Crystal; Symmetry; System; Method; Remark; Result
Zr5TaRu8Ga2; P2/m; -; HISS; -; density of states within about 0.4 eV of the Fermi level 0.230 states/eV per atom
Sr₄Ir₄Ga₂SiGe; #107; -; r2SCAN meta-GGA; -; density of states within about 0.4 eV of the Fermi level 0.456 states/eV per atom
SrAuAl; #62; with the lattice vectors of CaAuAl; WC; -; density of states within about 0.4 eV of the Fermi level 0.424 states/eV per atom
Ti₃Re₈Al; #156; (0001)-plane biaxial strain: +3%; optB88-vdW; doubtful: the average over energy may be far from the value at the Fermi level itself, and can even change the other way; density of states within about 0.4 eV of the Fermi level 0.869 states/eV per atom
Fe₂Pd₆Au; #69; antiferromagnetic order between adjacent (010) planes; r2SCAN meta-GGA; -; "density of states within about 0.4 eV of the Fermi level 0.686 states/eV per atom; largest spin moment on one atom 3.339 μB"
ZrAuIn; #111; -; EV93; -; density of states within about 0.4 eV of the Fermi level 0.608 states/eV per atom
LuPo; R-3m; -; TM; -; density of states within about 0.4 eV of the Fermi level 0.591 states/eV per atom
NiZn₁₃; #12; -; HSEsol; -; density of states within about 0.4 eV of the Fermi level 0.187 states/eV per atom
Y₅Rh₂O₁₂; #12; 4 GPa; r2SCAN meta-GGA; -; "density of states within about 0.4 eV of the Fermi level 0.213 states/eV per atom; spin polarisation near the Fermi level -85.70 %; largest spin moment on one atom 0.765 μB"
Ga₅B₃N₇Sb; #156; -; DFT-LDA; -; density of states within about 0.4 eV of the Fermi level 0.069 states/eV per atom
Au₃InSbBi; #11; -; rMS-RPBEl; -; density of states within about 0.4 eV of the Fermi level 0.382 states/eV per atom
ZrIrAs; #131; -; DFT (PBEsol); -; "density of states within about 0.4 eV of the Fermi level 0.635 states/eV per atom; energy relative to the F-43m order 357.0 meV/atom"
C₁₈H₁₂AuS₁₂; #2; -; r²SCAN+SOC; -; density of states within about 0.4 eV of the Fermi level 0.122 states/eV per atom
Pt₂Al; #51; -; HSE12s; -; density of states within about 0.4 eV of the Fermi level 0.177 states/eV per atom
SrCd₆ZnAg₃; #38; 2 GPa; HSE06 hybrid DFT; -; density of states within about 0.4 eV of the Fermi level 0.353 states/eV per atom
Cd₂SnGeAs₄; #42; -; TM; -; density of states within about 0.4 eV of the Fermi level 0.157 states/eV per atom